compound; space group; functional; result; lab value
AlSiSe; R-3m, rhombohedral; r²SCAN+rVV10; "density 3.17 g/cm³; energy relative to competing phases -18 meV atom⁻¹; crystal binding energy relative to isolated atoms 4.33 eV/atom"; -
Cu2CdGeTe2S2; C2, monoclinic; r2SCAN; "density 5.50 g/cm³; energy relative to competing phases 42 meV atom⁻¹; crystal binding energy relative to isolated atoms 3.24 eV/atom"; -
Zn2P2Se6; C2/m, monoclinic; r²SCAN+rVV10; "density 4.82 g/cm³; energy relative to competing phases -12 meV atom⁻¹; crystal binding energy relative to isolated atoms 3.05 eV/atom"; -
Ca3RuO6; P21/c, monoclinic; r²SCAN+U; "density 4.16 g/cm³; energy relative to competing phases 43 meV atom⁻¹; DOS at EF 0.11 per eV per atom"; -
Ruddlesden-Popper Ca3Ti2O7; -; r2SCAN; "density 3.81 g/cm³; energy relative to competing phases 11 meV atom⁻¹; crystal binding energy relative to isolated atoms 6.36 eV/atom"; density = 3.75 g/cm³ (annealed at 1200 C)
Ti5CuBi3; P63/mcm; r²SCAN+rVV10; "density 9.29 g/cm³; energy relative to competing phases -7 meV atom⁻¹; crystal binding energy relative to isolated atoms 4.29 eV/atom; DOS at EF 0.54 per eV per atom"; -
GdDy3Ni4; Pm; r2SCAN; "density 9.25 g/cm³; energy relative to competing phases 3 meV atom⁻¹; DOS at EF 0.68 per eV per atom"; -
MnFe3Al4; I4/mmm, tetragonal; r2SCAN; "density 5.35 g/cm³; energy relative to competing phases 61 meV atom⁻¹; crystal binding energy relative to isolated atoms 4.15 eV/atom; DOS at EF 0.45 per eV per atom"; -